We ran HSE06 on the (10-10) Au3CuIn2Sn6 surface (P-3m1) (3.8 Å thick film) and found that its computed band gap is 0.00 eV. When the (001) PtPd4Cu4 surface (I4/mmm) (7.4 Å thick film) is calculated with EAM (force field), the surface energy is 1.74 J/m2.